Simulation summary

crystal  symmetry  system  functional  remark  work function [eV]
Cr<sub>4</sub>Al  -  (110)-oriented film, about 9 Å thick ({310} on the underlying cubic axes), with Mn for the outermost Cr  DFT-PBEsol  doubtful  4.46
NbSnS<sub>4</sub>  C2/m, monoclinic  two-dimensional crystal, 2 layers  r2SCAN+D3(BJ)  -  5.75
Y<sub>3</sub>Rh<sub>2</sub>Au<sub>3</sub>  -  (10-10)-oriented film, about 12 Å thick (on the ordered crystal's own axes), with Pd for the outermost Rh  HISS  -  3.39
Zr<sub>3</sub>IrRh<sub>2</sub>Zn<sub>3</sub>(10-10) surface  P-62m, hexagonal  6.3 Å film  DFT-r2SCAN  -  3.82
SrIr<sub>4</sub>Ga<sub>2</sub>Ge<sub>4</sub>  -  (001)-oriented film, about 9 Å thick (on the ordered crystal's own axes)  DFT-PBEsol  -  4.86
Ni<sub>3</sub>GeTe<sub>2</sub>  P6<sub>3</sub>/mmc, hexagonal  two-dimensional crystal, 1 layer  DFT (LDA)  -  4.38
TiV2Si6  C222  (001) surface, 6.4 Å film  DFT-PBEsol  -  4.25
Ag5Sn  C2/m  (100) surface, 9.5 Å film  HISS  -  4.51
CaLa2Ir  -  (11-20) film, about 8 Å thick (on the ordered crystal's own axes), with Ba for the outermost Ca  DFT-HSE06  -  2.62
RuPdGa<sub>2</sub>  -  (110)-oriented film, about 9 Å thick, with Al for the outermost Ga  rev-vdW-DF2  -  5.07
MnRhSb  F-43m  (110) surface, 8.5 Å film  vdW-DF2  -  4.76
dihafnium sulfide(11-20) surface  P6<sub>3</sub>/mmc, hexagonal  6.7 Å film  DFT-r2SCAN  -  3.43
MgSc<sub>2</sub>Pd<sub>3</sub>(101) surface  P4/mmm, tetragonal  9.3 Å film  r2SCAN+rVV10  -  3.51
Ru<sub>2</sub>NiGeSi<sub>2</sub>(110) surface  P4/mmm, tetragonal  6.3 Å film  BEEF-vdW  -  5.02
In6GaSn2  C2/m  (100) surface, 18.6 Å film  DFT (LDA)  -  4.31
Y<sub>7</sub>Pd<sub>2</sub>S<sub>2</sub>(010) surface  Imm2, orthorhombic  22.3 Å film  DFT-PBEsol  -  3.75